First-principles data

The reaction SiMe3Cl → SiC3H9* + Cl* (SiMe3Cl = chlorotrimethylsilane) on bare TiN(100) (1.16 nm² cell) was studied in r2SCAN+rVV10 (remark: its electronic state is in doubt), where its QTAIM charge of the reacting Ti atom at the transition state equals 1.87 e, its QTAIM charge of the reacting N atom at the transition state equals -1.81 e, its QTAIM charge of the reacting Si atom at the transition state equals 2.76 e and its QTAIM charge of the reacting Cl atom at the transition state equals -0.76 e.